Computed values

DFT-LDA gives rhombohedral Hg1 Mg1 S5 Zn3 (R3m) a hole mass (harmonic mean over directions) of 0.405 m_e.
r2SCAN meta-GGA predicts that triclinic Ge4 Hf1 O16 Si1 Sn2 (P1) (remark: doubtful) has a hole mass (harmonic mean over directions) of 4.645 m_e.
PBE+D3(BJ) gives β-InSe a hole mass (harmonic mean over directions) of 0.118 m_e. When InSe (hexagonal) is measured, the hole mass is 0.5 m_e (in the basal plane).
r2SCAN meta-GGA gives trigonal Ge1 Se1 Sn2 Te2 (P3m1) a hole mass (harmonic mean over directions) of 0.109 m_e.
GFN1-xTB (tight binding) predicts that trigonal C12 Ge1 Pb2 Si9 (P3m1) (remark: doubtful) has a hole mass (harmonic mean over directions) of 1.430 m_e.
GLLB-SC gives a sheet of Ge2SSe (P21/m) (2 layers) a hole mass (harmonic mean over directions) of 0.354 m_e.
r²SCAN+D3(BJ) gives a 2D sheet of α-MgCl₂ (R-3m) (1 layer thick) a hole mass (harmonic mean over directions) of 0.955 m_e.
r²SCAN+D4 predicts that In4S3 (Pnnm) has a hole mass (harmonic mean over directions) of 0.349 m_e.